Computed values

cluster of 3 Zn atoms on adsorbate-free Si(100) in the p(2×2) buckled-dimer reconstruction, lowest-energy structure found, unreacted with the surface / rev-vdW-DF2 (remark: the same calculation in r2SCAN+rVV10 missed its lab check; may include a change of the surface itself) / energy gain per atom on clustering of isolated adatoms (positive if clustering is favorable): 0.01 eV / energy required to detach a single atom from the cluster onto the bare surface as an isolated adatom: 0.01 eV / excess energy per atom relative to the bulk metal: 0.02 eV / cluster binding energy per atom with respect to atoms in vacuum (> 0 if bound): 1.08 eV
a 5-atom Mn cluster on bare GaN(10-10), lowest form found, unreacted with the surface / GGA-PBEsol (remark: the same calculation in r2SCAN+rVV10 missed its lab check; the intact adatom is only metastable) / energy gain per atom on clustering of isolated adatoms (positive if clustering is favorable): 0.65 eV / energy required to detach a single atom from the cluster onto the bare surface as an isolated adatom: 1.03 eV
a 3-atom Zn cluster on bare NiSi(010), in the setting Pnma, whose b is the shortest axis, lowest form found, including any reaction with the surface / RPBE (remark: the same calculation in r2SCAN+rVV10 missed its lab check; may include a change of the surface itself; it reacts with the surface, and a lower structure may well be missing; the thin slab distorts; the surface is metastable, as it has a lower form) / energy gain per atom on clustering of isolated adatoms (positive if clustering is favorable): -0.06 eV / excess energy per atom relative to the bulk metal: -0.37 eV / cluster binding energy per atom with respect to atoms in vacuum (> 0 if bound): 1.11 eV
cluster of 4 Sb atoms on the clean rutile TiO2(110) surface, lowest-energy structure found, unreacted with the surface / r²SCAN+rVV10 (remark: this method missed its lab check; depends on the slab's thickness) / energy gain per atom on clustering of isolated adatoms (positive if clustering is favorable): 1.17 eV / energy required to detach a single atom from the cluster onto the bare surface as an isolated adatom: 1.40 eV / cluster binding energy per atom with respect to atoms in vacuum (> 0 if bound): 2.47 eV / splitting energy into 2-atom + 2-atom adsorbed clusters: 1.98 eV